Calculated properties

## Ca$_{2}$ZnAsN [No. 11]
r²SCAN results
K$_{0}$: 65 GPa

## KCuO [No. 139]
r²SCAN+rVV10 results
K$_{0}$: 38 GPa